Calculated properties

crystal & space group & theory & average plasma frequency (r2SCAN) [eV] \\
\hline
BaCu₄As₂ & R-3m & r2SCAN, from the Fermi surface & 2.78 \\